Computed values

We ran optB88-vdW on NbMo3S3Se5 [No. 8] (remark: doubtful: the average over energy may be far from the value at the Fermi level itself, and can even change the other way) and found that its near-Fermi-level density of states (DOS, window half-width ≈ 0.4 eV) is 0.343 states/eV per atom. We ran r2SCAN+SOC on a neutral Sb vacancy (site 2 of 2) in Sr8Sb5Te [I-4] (28-atom cell) and found that its near-Fermi-level density of states (DOS, window half-width ≈ 0.4 eV) is 0.104 states/eV per atom. When a sulfur-on-nitrogen substitution (SN) (site 3 of 4) in Hf7ZrN8 [No. 2] (substitution level 1/16) is calculated with GGA-PBEsol, the near-Fermi-level density of states (DOS, window half-width ≈ 0.4 eV) is 0.313 states/eV per atom. When HfPdZn4 [No. 123] is calculated with WC, the near-Fermi-level density of states (DOS, window half-width ≈ 0.4 eV) is 0.456 states/eV per atom. We ran rev-vdW-DF2 on RuNi3InSi7 [No. 36] (dopants on mutually distant sites) and found that its near-Fermi-level density of states (DOS, window half-width ≈ 0.4 eV) is 0.291 states/eV per atom. When MgZr12Al3 [No. 123] is calculated with vdW-DF2, the near-Fermi-level density of states (DOS, window half-width ≈ 0.4 eV) is 0.937 states/eV per atom. We ran r²SCAN on ScIr3B2 [No. 191] (remark: doubtful: the cell's symmetry or starting geometry may have kept it from a lower structure) and found that its near-Fermi-level density of states (DOS, window half-width ≈ 0.4 eV) is 0.361 states/eV per atom. When the neutral indium vacancy (VIn) in HfZr6In [No. 123] (cell size N_atoms = 32) is calculated with HSE, the near-Fermi-level density of states (DOS, window half-width ≈ 0.4 eV) is 0.958 states/eV per atom. When a barium-on-strontium substitution (BaSr) (site 3 of 3) in Sr3CaFe4O12 [No. 38] (substitution level 1/6) is calculated with OFR2, the near-Fermi-level density of states (DOS, window half-width ≈ 0.4 eV) is 0.246 states/eV per atom, the spin polarization P close to the Fermi level is -32.37 %, the total spin moment per cell is 27.34 μ_B and the maximum site-projected spin moment is 2.780 μ_B. We ran optB88-vdW on the neutral gold vacancy (VAu) (site 4 of 5) in Sr2Au7Zn [No. 115] (cell size N_atoms = 30) and found that its near-Fermi-level density of states (DOS, window half-width ≈ 0.4 eV) is 0.383 states/eV per atom. When YIn7 [Fm-3m] is calculated with r²SCAN, the near-Fermi-level density of states (DOS, window half-width ≈ 0.4 eV) is 0.460 states/eV per atom. We ran GGA-PBEsol on a hafnium-on-tantalum substitution (HfTa) (site 1 of 2) in Ti2TaNbC2 [No. 156] (12.5% Hf substitution) and found that its near-Fermi-level density of states (DOS, window half-width ≈ 0.4 eV) is 0.750 states/eV per atom.